Compound  Space group  Method  Elastic stiffness C11 [GPa]  Elastic stiffness C12 [GPa]  Elastic stiffness C13 [GPa]  Elastic stiffness C33 [GPa]  Elastic stiffness C44 [GPa]  Elastic stiffness C66 [GPa]
La2Cu4AuGe3  P-4m2  r2SCAN  165  51.4  87.9  147  42.1  33.0